First-principles data

[r²SCAN+rVV10] Ru(0001) surface carrying 7.9 adsorbed hydrogen atoms per nm², with no termination before adsorption, reaction 1/2 H2(g) → H(surface), 0.76 nm² cell (remark: this method missed its lab check): mean reaction energy (from zero up to this coverage) = -0.69 eV, mean reaction energy (from 5.3 per nm² up to this coverage) = -0.66 eV
[DFT-r2SCAN] amorphous In-Ga-Zn oxide (In:Ga:Zn = 3:1:2), In atom (bonded to 5 O; 2.61 Å from the defect) at an O vacancy holding two H (charge +2; as one H on metal and a hydroxyl; the missing O was bonded to 1 In, 1 Ga and 2 Zn; nearest metals Zn at 1.7 Å, Ga at 2.0 Å, Zn at 2.1 Å, In at 3.0 Å and Ga at 3.4 Å) (remark: such values missed their lab check, which had only other elements; a learned potential made the glass; includes a lasting rearrangement of the glass): quadrupole coupling C_Q of ¹¹⁵In = -243 MHz, field-gradient asymmetry η = 0.13
[optB88-vdW//rev-vdW-DF2] SiBr2 adsorbate on (021)-oriented C49 TiSi2 terminated by its Si plane (lattice constants a < c < b) (remark: the same calculation in rev-vdW-DF2 missed its lab check; some starts fell apart, so it may be short-lived): adsorption energy (negative if bound) = -2.13 eV, formation energy (against HBr(g), SiH4(g) and H2(g)) = -2.40 eV
[DFT-r2SCAN] zincblende InAs (F-43m), Sb_In, charge +2: displacement of Sb from the lattice site = 0.00 Å